Calculations on Ti$_2$NbVO$_8$ (Pmmm) (-1.5% biaxial strain in the (001) plane) with DFT-PBE yield a lattice parameter a of 2.933 Å, a b-axis length of 6.507 Å, a c-axis lattice parameter of 6.689 Å, a volumetric mass density of 4.782 g/cc, an average distance from each atom to its closest neighbor of 1.961 Å and a minimum first-shell coordination distance d$_{min}$ of Nb of 1.983 Å.

With DFT-PBE, we obtain for Ga$_4$AlAs$_5$ (Cm) (+1% uniaxial strain along [010]) a lattice parameter a of 13.50 Å, a b-axis length of 4.121 Å, a c-axis lattice parameter of 9.959 Å, a volumetric mass density of 4.700 g/cc, an average distance from each atom to its closest neighbor of 2.493 Å and a minimum first-shell coordination distance d$_{min}$ of Al of 2.484 Å.